* Hf_Zr substitutional defect in amorphous Zr41Si11N48, sample mean, one value per site: RPBE on r2SCAN geometries (remark: not checked against measurements; a learned potential made the glass; sites were chosen for an easy hop of the host's atom) E_bind to an adjacent Zr vacancy (> 0 for attraction) 0.00 eV, migration energy for exchange with a neighbouring Zr vacancy 1.98 eV, Q − Q_self for the vacancy hop, with Zr as the self-diffusing atom (barrier difference less binding) 0.15 eV